DFT results

1. bond cleavage in HCOOH* yielding HCOO* and H* on the (111) facet of Ir after preadsorption of 1.2 C5H4Et per nm², 1.61 nm² cell: harmonic transition-state theory on r2SCAN+rVV10//rev-vdW-DF2 (remark: the same calculation in rev-vdW-DF2 missed its lab check on clean surfaces' barriers; any barrier to entering the layer is left out) log10 of the reactive sticking coefficient at 300 °C, neglecting site blocking by the layer 0.0
2. Ti monomer on V(110): r2SCAN+rVV10 (remark: this method missed its lab check on barriers; the slab's magnetism may be an artefact) Ea for hopping along the fast-diffusion direction 0.068 eV
3. gas-phase reaction Hf(CH3)2Cp2 + Si(OH)(NH2)3 → Hf(OSi(NH2)3)(CH3)2Cp + CpH, second reactant: a molecular model of a silanol on nitride; surface modeled: silicon nitride: PW6B95-D3(BJ)//ωB97X-D3(BJ) (remark: not checked against measurements; the new group bends back onto the metal, which a surface may not allow) ΔH of reaction at 298 K -1.8 kJ/mol
4. α-cristobalite SiO2(101) surface with 4.9 single silanols/nm², etch step (*O)3Si(SH) + H2O(g) → (*O)2Si(OH)(SH) + *OH (H2O breaking the Si-O back bond), 1.63 nm² cell: transition-state theory on rev-vdW-DF2//r2SCAN+rVV10 (remark: r2SCAN+rVV10 missed its lab check on barriers) log10(k/s⁻¹) for barrier crossing from the adsorbed state at 25 °C -18.4, log10(k/s⁻¹) for barrier crossing from the adsorbed state at 250 °C -5.3, log10(k/s⁻¹) for barrier crossing from the adsorbed state at 600 °C 1.7
5. reaction MoCl5* → MoCl4* + Cl* on Si-terminated tetragonal MoSi2(112) precovered with 6.5 CH3 per nm², 1.24 nm² cell: rev-vdW-DF2 (remark: the layer has a lower arrangement that the search missed; the surface itself rearranges; may include a further rebuilding of the surface) Mo-Cl separation at the saddle point for the dissociating bond 2.99 Å, ν_imag of the transition state (magnitude, slab frozen) 97 1/cm, transition-state net Bader charge of the adsorbate -0.71 e, ZPE correction to the forward barrier -0.01 eV
6. initially bare β-Si3N4(10-10), after replacing 4.5 N per nm² by 3 Br each, 1.32 nm² cell: r2SCAN+rVV10 (remark: a rebuilt layer, which a real surface needn't reach; from a provisional projection) mean ICOHP of the intact Si–N back bonds before modification, for surface Si bonded to 1 Br of the added atoms -9.62 eV, final-state average ICOHP of the unbroken back bonds to N of surface Si atoms having 1 added Br neighbors -7.98 eV
7. (111)-oriented Si with 100% of its top-layer atoms carrying one OH apiece, etch step (*Si)3Si(OH) + H2O(g) → (*Si)2Si(OH)2 + *SiH (H2O breaking the Si-Si back bond), 1.15 nm² cell: HSE06-D3(BJ)//r2SCAN+rVV10 with a ωB97M-V cluster correction (remark: r2SCAN+rVV10 missed its lab check on barriers) reaction barrier measured from the adsorbed initial state 1.98 eV, transition-state energy relative to the separated reactants 1.23 eV, ΔE‡_rev 1.76 eV
8. clean Al(111) surface, surface Al atom (bonded to 9 Al, and to W of the adsorbate; 0.1 Å below the adsorbate-free surface's top heavy atom) beside the adsorbed product of the step WF5* → WF4* + F* (earlier: WF6 dissociates at its bond to F), coverage 0.91 per nm²: r2SCAN on r2SCAN+rVV10 geometries (remark: not fully relaxed in its magnetic state; may be in another magnetic state; the product may have lower forms) Al Bader charge (ground state) 0.83 e, final-state partial charge on Al from Bader analysis, including the charge of the core hole -1.02 e
9. CH3CH2OH* → CH3CH2O* + H* on Ru(0001) precovered with 1.3 dmpd nm⁻², 1.59 nm² cell, dmpd: 2,4-dimethylpentadienyl: rev-vdW-DF2 O-H separation at the saddle point for the dissociating bond 1.42 Å, ν_imag of the transition state (magnitude, slab frozen) 1146 1/cm, transition-state net Bader charge of the adsorbate -0.41 e, ZPE correction to the forward barrier -0.23 eV
10. amorphous Al2SiO5 network, one Ne atom, at one cell's bottleneck, in a ring of 2 Al, 3 Si and 5 O atoms, centred 1.62 Å from the nearest atom of the undisturbed glass, closest contact Ne to O 2.20 Å: transition-state theory on r2SCAN+rVV10 (remark: not checked against measurements; a learned potential made the glass; uncertain by an order of magnitude or more; a real film may be far more permeable) log10 of that cell's dilute-gas permeability in mol/(m s Pa) at 25 °C -42.2, log10 of that cell's dilute-gas permeability in mol/(m s Pa) at 200 °C -31.8, log10 of that cell's dilute-gas permeability in mol/(m s Pa) at 400 °C -26.6, log10 of that cell's dilute-gas permeability in mol/(m s Pa) at 900 °C -21.2
11. initially adsorbate-free monoclinic WO3(001) after uptake of 5.5 HCl per nm², removal of one surface atom as WO2Cl2(g), 1.08 nm² cell: HSE06//r2SCAN+rVV10 (remark: not checked against measurements; an upper bound) ΔE_removal at the most favorable site found, with any ligands drawn from the surface 2.67 eV
12. decomposition of Al(CH3)F* to Al(CH3)* + F* on Al/Rh-terminated RhAl(110) preloaded with 6.9 Al(CH3)/nm², 1.01 nm² cell: RPBE//rev-vdW-DF2 (remark: this method puts whole depositions too far uphill; the layer rearranges into a higher form than its reference, and a lower one may exist; an adsorbed state may be short-lived; the surface itself rearranges) ΔE_rxn (species adsorbed separately) 0.10 eV
13. V_As near the interface of coherently strained In0.5Ga0.5As on InP(001), 3.7 Å into the In0.5Ga0.5As from interface 1, at a site bonded to 2 Ga + 2 In: HSE06 (remark: one site in one model; one charge is only metastable; not converged with the cell's size; this method missed its lab check; includes rebonding) ε_vert(-2→-1) − E_VBM(In0.5Ga0.5As) 0.65 eV, energy gained by relaxing the defect in charge state -1 from the geometry of charge state -2 0.53 eV, mass-weighted atomic displacement on charge capture or emission, ΔQ (-1/-2) 8.8 amu^½ Å
14. β-Ga2O3 (C2/m), Hf on Ga's site next to Li on Ga's site, charge +1, spin 1, on the Ga site with 4 O at a mean 1.84 Å and the Ga site with 6 O at a mean 2.00 Å, about C1 symmetry, nucleus: O with 1 Li at 1.94 Å and 2 Ga at 2.01 to 2.02 Å, with the most spin: PBEsol on HSE06 geometries a_iso(¹⁷O) -12.1 MHz, anisotropic ¹⁷O hyperfine coupling constant b (A∥ = a + 2b) -48.0 MHz, ¹⁷O quadrupole coupling constant -9.05 MHz, atomic spin population (Voronoi partitioning) 0.689 electrons
15. the reaction H2O* → OH* + H* on Mo(110) precovered with 8.9 Cl per nm², 1.12 nm² cell: optB88-vdW//rev-vdW-DF2 (remark: not checked against measurements; the layer rearranges into a higher form than its reference, and a lower one may exist) ΔE_rxn (species adsorbed separately) -0.69 eV
16. ZB Al0.75Sc0.25N containing 8.33% magnesium and 8.33% titanium (cation basis), stress-free, one quasi-random Al28Sc12Ti4Mg4N48 cell: r2SCAN+rVV10 (remark: not checked against measurements) energy above the wurtzite phase 115.7 meV per formula unit
17. cubic BN (F-43m) with Se on 3.12% of the N sites (2.7×10²¹ cm⁻³), periodic array of neutral dopants, at the undoped r2SCAN lattice, no spin-orbit coupling: r²SCAN (remark: not checked against measurements) energy of the lowest split conduction-band-edge level in the doped crystal relative to the undoped edge -0.497 eV, Bloch spectral weight of the lowest-lying level of the split CB edge 32 %, shift with doping of the next-to-lowest level of the split conduction band minimum (CBM) -0.091 eV, fraction of conduction-band-edge spectral weight in the second lowest of the split levels 66 %
18. SiH(OH)2-GeH3 + NH4⁺/F⁻ (aqueous Si–Ge cleavage, SiGe cluster model), 3 further explicit waters, etchant at 1 mol/L, its parts already together, associative path: LC-ωPBE-D3(BJ)/SMD//B3LYP-D4 (remark: this method missed its lab check; the change with temperature is unreliable; ωB97M-V's barriers for Ge and SiGe are far above those from measured etch rates) log10 of the per-bond transition state theory rate in s⁻¹ at 80 °C with 1 M preformed etchant complex 3.5
19. cubic NiSi2 (Fm-3m), Si-site Mo, rich limits set by the pure elements or spontaneous vacancies, ignoring other compounds: RPBE on r2SCAN geometries (remark: not checked against measurements) heat of solution of bulk molybdenum at the Ni-rich limit 0.69 eV, heat of solution of bulk molybdenum at the Si-rich limit 1.16 eV
20. reconstructed amorphous InGaZnO4 with OH, plus 5.2 HF per nm², recoil ejection of Zn(OH2) from the surface, kick along the outward normal to the group Zn(OH2) as a whole, which has 2 Zn-O and 2 Zn-F bonds to the surface and whose Zn lies 2.09 Å below the highest atom, 1.16 nm² cell at 0 K: r2SCAN+rVV10 on r2SCAN geometries (remark: not checked against measurements; a learned potential made the glass) neutral Zn(OH2) removal energy at frozen geometry 10.41 eV
21. B_Si–H complex near the interface between SiO2 and the polar faces of 4H-SiC, 3.7 Å into the 4H-SiC from interface 1, the Si face, (0001), of 4H-SiC against SiO2: HSE06 (remark: one site in one model; not checked against measurements) E_bind(H) w.r.t. H_i 7.0 Å into 4H-SiC, positive if bound, EF at VBM(4H-SiC) 2.31 eV, binding energy (positive if bound) relative to interstitial H 7.0 Å into the 4H-SiC, Fermi level at mid-gap of 4H-SiC 2.68 eV, E_bind(H) w.r.t. H_i 7.0 Å into 4H-SiC, positive if bound, EF at CBM(4H-SiC) 0.00 eV
22. a regular Ge-Si bond near the interface of SiO2 on Ge(001), 0.2 Å into the amorphous SiO2 from interface 2, at a site bonded to 2 Ge + 1 O + 1 Si: HSE06 (remark: one site in one model; one charge is only metastable; a lower state of another sort isn't counted; includes a wider rearrangement of the stack; the defect moves or rebonds away from this site; this method missed its lab check; includes rebonding) ε_vert(+1→0) − EV(Ge) 0.35 eV, energy gained by relaxing the defect in charge state 0 from the geometry of charge state +1 0.58 eV, mass-weighted atomic displacement on charge capture or emission, ΔQ (+1/0) 21.6 amu^½ Å
23. bare cubic TaN(100), recoil ejection of N from the surface, kick 25° from the outward normal at a random open azimuth to the N atom, which has 5 N-Ta bonds to the surface and is outermost, 0.77 nm² cell at 0 K: r²SCAN (remark: not checked against measurements; r2SCAN probably overstates the slab's magnetism) neutral N removal energy at frozen geometry 7.42 eV
24. an O vacancy near the interface of HfO2 on GaAs(110), 4.2 Å into the amorphous HfO2 from interface 1, the upper (110) face of GaAs against HfO2, at a site bonded to 4 Hf: TASK (remark: one site in one model; the glass itself may hold the carrier; includes a wider rearrangement of the stack; the same calculation in HSE06 missed its lab check) (0/-1) charge transition level above the VBM of GaAs 1.17 eV